HSE gives BaEu₂P₂O₈ in R3̄m, rhombohedral a calculated least direct gap of 3.76 eV.